{"formula": "Ni4Mn3Al", "sg": "Im-3m", "xc": "DFT (r2SCAN)", "volume [Å³ per atom]": 12.3}
{"formula": "TlCuI3", "sg": "P63/mmc", "xc": "DFT (PBE)", "density of states within about 0.2 eV of the Fermi level [states/eV per atom]": 0.764}
{"formula": "La2ScGa9", "sg": "P-3m1", "xc": "PET-OMAD-S (machine-learned potential)", "remark": "without LO-TO splitting", "top optical phonon [cm⁻¹]": 238}
{"formula": "Na₂Bi₂SO₃", "sg": "Imm2, orthorhombic", "case": "under 4 GPa pressure", "xc": "GLLB-SC", "theoretical band gap [eV]": 2.81}
{"formula": "ScTaB₂", "sg": "Pmn2₁, orthorhombic", "case": "biaxially strained by +0.75% in the (010) plane", "xc": "PET-OMat-S (machine-learned potential)", "energy relative to the unstrained cell [meV/atom]": 2.007, "mean in-plane stress, positive in tension [GPa]": 3.414}
{"formula": "SnO", "sg": "Pmn21", "case": "-3% biaxial strain in the (010) plane, other dimensions held", "xc": "r2SCAN+rVV10", "remark": "without LO-TO splitting", "top optical phonon [cm⁻¹]": 521}
{"formula": "TiNbAl₄", "sg": "F222, orthorhombic", "xc": "MACE-MPA-0 (machine-learned potential)", "volume [Å³ per atom]": 16.7}
{"formula": "CuAlO₂", "sg": "P3m1, trigonal", "xc": "MACE-MPA-0 (machine-learned potential)", "shear modulus (Hill average) [GPa]": 35.54, "Young's modulus (Hill average) [GPa]": 94.31, "elastic constant C11 [GPa]": 191.5, "elastic constant C12 [GPa]": 94.31, "elastic constant C13 [GPa]": 52.91, "elastic constant C33 [GPa]": 99.54}